Computed values

ordered In0.5Ga0.5Se (space group I222) by PBEsol → lowest zone-centre optic mode frequency (negative when imaginary) -54.61 1/cm
PdAs2 (space group I4/mmm) by vdW-DF-cx → lowest zone-centre optic mode frequency (negative when imaginary) 51.34 1/cm
GaAl2AsSb2 (space group P3m1), -1.5% biaxial strain in the (0001) plane by PBE → lowest zone-centre optic mode frequency (negative when imaginary) 43.34 1/cm
PrNi2Si3 (space group P6/mmm) by PET-OMat-S (machine-learned potential) → lowest zone-centre optic mode frequency (negative when imaginary) 130.8 1/cm
AlN, +1.6% biaxial strain in the (10-10) plane by PBE+D3(BJ) → lowest zone-centre optic mode frequency (negative when imaginary) 231.8 1/cm, orientationally averaged electronic relative permittivity ε_r,∞ 4.551; vs measured: unstrained AlN (P63mc): electronic permittivity 4.6
Mg2AgZn (space group Fm-3m) by PBE → lowest zone-centre optic mode frequency (negative when imaginary) 86.82 1/cm
Ni3Si (space group Pm-3m), +2% biaxial strain in the (001) plane, other dimensions held by PBEsol → lowest zone-centre optic mode frequency (negative when imaginary) 186.3 1/cm
Ba2SrTi3O9 (space group P3m1) by rigid-ion Morse (force field) (remark: doubtful) → lowest zone-centre optic mode frequency (negative when imaginary) 119.5 1/cm
Li2La2GaSi2 (space group Cmc21) by PET-OMat-S (machine-learned potential) → lowest zone-centre optic mode frequency (negative when imaginary) 58.62 1/cm
LaAgZnAs2 (space group P3m1) by MACE-MPA-0 (machine-learned potential) → lowest zone-centre optic mode frequency (negative when imaginary) 62.02 1/cm
wurtzite AlSb, +0.5% biaxial strain in the (11-20) plane by PBEsol → lowest zone-centre optic mode frequency (negative when imaginary) 44.85 1/cm
SnSiC2 (space group R3m) by RPBE+D3 → lowest zone-centre optic mode frequency (negative when imaginary) 167.3 1/cm
MoFe2Al (space group Fm-3m) by EAM (force field) → lowest zone-centre optic mode frequency (negative when imaginary) 207.1 1/cm
HfZr2Ta5Si4 (space group Cmm2) by MACE-MPA-0 (machine-learned potential) → lowest zone-centre optic mode frequency (negative when imaginary) 62.35 1/cm
ordered Ge0.25Si0.75 (space group P-6m2), +1.5% biaxial strain in the (11-20) plane, other dimensions held by PBEsol → lowest zone-centre optic mode frequency (negative when imaginary) 66.93 1/cm
Hf3ZrSe5Te3 (space group Pm) by PET-MAD-S 1.6+D3(BJ) (machine-learned potential) → lowest zone-centre optic mode frequency (negative when imaginary) 19.27 1/cm
YPbPS (space group P4/mmm), -1.2% biaxial strain in the (001) plane by SevenNet-0 (machine-learned potential) → lowest zone-centre optic mode frequency (negative when imaginary) 52.39 1/cm
Bi2S3, atomically thin sheet, +3.6% biaxial strain in its plane by PBEsol → lowest zone-centre optic mode frequency (negative when imaginary) 39.47 1/cm
Na2PdC2 (space group P-3m1), +1.2% biaxial strain in the (0001) plane by PBEsol → lowest zone-centre optic mode frequency (negative when imaginary) 84.27 1/cm
Al4AsSb3 (space group Amm2) by PET-MAD-S 1.6 (machine-learned potential) → lowest zone-centre optic mode frequency (negative when imaginary) 46.58 1/cm
TiSi2O6 (space group C222), at 4 GPa by MACE-MPA-0 (machine-learned potential) → lowest zone-centre optic mode frequency (negative when imaginary) -103.8 1/cm
InScO3 (space group P3m1) by SevenNet-0 (machine-learned potential) → lowest zone-centre optic mode frequency (negative when imaginary) 115.6 1/cm
GaAl2N3 (space group Cmc21), -0.8% biaxial strain in the (001) plane by PBEsol → lowest zone-centre optic mode frequency (negative when imaginary) 132.8 1/cm, orientationally averaged electronic relative permittivity ε_r,∞ 4.932
S (space group P3121) by PBE+D4 → lowest zone-centre optic mode frequency (negative when imaginary) 146.2 1/cm
ordered ZnSe0.2Te0.8 (space group R3m) by Stillinger-Weber (force field) → lowest zone-centre optic mode frequency (negative when imaginary) 36.16 1/cm
SrLaInO4 (space group I4mm) by MACE-MPA-0 (machine-learned potential) → lowest zone-centre optic mode frequency (negative when imaginary) -103.7 1/cm
matlockite PbFCl, +3% biaxial strain in the (001) plane by PBE → lowest zone-centre optic mode frequency (negative when imaginary) 16.81 1/cm, orientationally averaged electronic relative permittivity ε_r,∞ 4.495, long-wavelength index of refraction (isotropic average) 2.120, optical anisotropy Δn (n_e − n_o) -0.069; vs measured: unstrained PbFCl (matlockite, P4/nmm): refractive index 2.1 (at 589 nm)
WMoSe2Te2 (space group P3m1), +2.25% biaxial strain in the (0001) plane by r²SCAN+rVV10 → lowest zone-centre optic mode frequency (negative when imaginary) 14.65 1/cm
GeAl2Te4 (space group R-3m) by LDA → lowest zone-centre optic mode frequency (negative when imaginary) 23.80 1/cm
low quartz (SiO2), +2.25% biaxial strain in the (0001) plane by non-SCC DFTB (tight binding) → lowest zone-centre optic mode frequency (negative when imaginary) 94.60 1/cm
Ag2Pb (space group Fm-3m) by r2SCAN → lowest zone-centre optic mode frequency (negative when imaginary) 80.87 1/cm
Al2Cu (space group P-3m1), +1% biaxial strain in the (0001) plane by EAM (force field) → lowest zone-centre optic mode frequency (negative when imaginary) 141.7 1/cm